{"compound": "hexagonal Ag4YMg6", "space_group": "P-6m2, hexagonal", "method": "r²SCAN+rVV10", "density of states within about 0.4 eV of the Fermi level [states/eV per atom]": 0.404}
{"compound": "orthorhombic ordered Sn0.5Ge0.2Si0.3", "space_group": "Imm2, orthorhombic", "method": "r2SCAN meta-GGA", "density of states within about 0.4 eV of the Fermi level [states/eV per atom]": 0.092}
{"compound": "tetragonal NiCo2W", "space_group": "I-4m2, tetragonal", "system": "neutral antisite Co on the W sublattice (Co_W), 36-atom cell", "method": "BEEF-vdW", "density of states within about 0.4 eV of the Fermi level [states/eV per atom]": 1.033, "spin polarisation near the Fermi level [%]": -39.83, "net spin moment of the cell [μB]": 16.89, "largest spin moment on one atom [μB]": 1.901}
{"compound": "tetragonal ordered Hf0.2Zr0.8C", "space_group": "I4/mmm, tetragonal", "system": "neutral antisite Zr on the Hf sublattice (Zr_Hf), 50-atom cell", "method": "SOGGA", "density of states within about 0.4 eV of the Fermi level [states/eV per atom]": 0.145}
{"compound": "hexagonal Mn6Ge2P", "space_group": "P-62m, hexagonal", "method": "DFT (PBEsol)", "density of states within about 0.4 eV of the Fermi level [states/eV per atom]": 0.844, "spin polarisation near the Fermi level [%]": 43.99, "largest spin moment on one atom [μB]": 2.631}
{"compound": "Ni2GaS3", "space_group": "Cc", "system": "neutral Ga-on-Ni antisite (site 2 of 2), 36-atom cell", "method": "WC", "density of states within about 0.4 eV of the Fermi level [states/eV per atom]": 0.717}
{"compound": "rhombohedral InZn3Y4", "space_group": "R-3m, rhombohedral", "method": "HSE06 hybrid DFT", "density of states within about 0.4 eV of the Fermi level [states/eV per atom]": 0.583}
{"compound": "Nb2Mo6CN7", "space_group": "P3m1", "system": "P substituting for N (site 6 of 7), 14.3% P", "method": "WC", "density of states within about 0.4 eV of the Fermi level [states/eV per atom]": 0.374}
{"compound": "tetragonal Nb4Ba3KO12", "space_group": "P4/mmm, tetragonal", "system": "neutral native Nb interstitial (Nb_i), 40-atom cell", "method": "HSEsol", "density of states within about 0.4 eV of the Fermi level [states/eV per atom]": 0.220}
{"compound": "monoclinic W3NbSSe7", "space_group": "Pm, monoclinic", "system": "neutral vacancy on the W sublattice (V_W) (site 3 of 3), 24-atom cell", "method": "HSE06 hybrid DFT", "density of states within about 0.4 eV of the Fermi level [states/eV per atom]": 0.255}
{"compound": "trigonal CV2", "space_group": "P-3m1, trigonal", "system": "vanadium-site Zr (Zr_V), 1 in 18", "method": "r2SCAN meta-GGA", "density of states within about 0.4 eV of the Fermi level [states/eV per atom]": 0.575}
{"compound": "hexagonal AlPtTi", "space_group": "P63/mmc, hexagonal", "method": "OFR2", "density of states within about 0.4 eV of the Fermi level [states/eV per atom]": 0.734}
{"compound": "hexagonal Rh3W", "space_group": "P63/mmc, hexagonal", "system": "W-site Re (Re_W), 16.7% Re", "method": "DFT (PBEsol)", "density of states within about 0.4 eV of the Fermi level [states/eV per atom]": 0.755}
{"compound": "Ti3Nb2VN6", "space_group": "Pmm2", "system": "Bi substituting for Nb (site 1 of 2), 1 in 8", "method": "r²SCAN+D3(BJ)-ATM", "density of states within about 0.4 eV of the Fermi level [states/eV per atom]": 0.438}
{"compound": "PdIn", "space_group": "P6/mmm", "system": "neutral Pd interstitial, 36-atom cell", "method": "SOGGA", "density of states within about 0.4 eV of the Fermi level [states/eV per atom]": 0.393}
{"compound": "monoclinic In2Ba4O", "space_group": "P21/m, monoclinic", "system": "O-site S (S_O), 1 in 4", "method": "N12", "density of states within about 0.4 eV of the Fermi level [states/eV per atom]": 0.807}